Computed values

compound  case  functional  remark  result
2H-WSe2 (P63/mmc) with Ru on 4.17% of the W sites (6.7×10²⁰ cm⁻³)  bulk layered crystal, periodic array of neutral dopants, at the undoped r2SCAN+rVV10 lattice, site symmetry mm2, no spin-orbit coupling  r2SCAN on r2SCAN+rVV10 geometries  not checked against measurements; another form is close in energy, and other methods may prefer it  band velocity relative to the undoped band's (corrected for the array's band folding, conduction band, at the level that one electron per dopant would reach) 1.01; spectral weight kept by the unfolded band (conduction band, at the level that one electron per dopant would reach) 61 %; share of the band on Ru (conduction band, at the level that one electron per dopant would reach) 3.8 %; share of the band on the replaced atom before doping (conduction band, at the level that one electron per dopant would reach) 3.2 %
the reactant complex of the gas-phase ligand exchange GaF3 + SiCl(CH3)3 → GaClF2 + SiF(CH3)3  singlet  ωB97X-D3(BJ)  -  Ga-F distance (bond that the reaction breaks) 1.76 Å; Ga-F Mayer bond order (bond that the reaction breaks) 0.92; Si-Cl distance (bond that the reaction breaks) 2.17 Å; Si-Cl Mayer bond order (bond that the reaction breaks) 0.81; Ga-Cl distance (bond that the reaction forms) 2.38 Å; Ga-Cl Mayer bond order (bond that the reaction forms) 0.46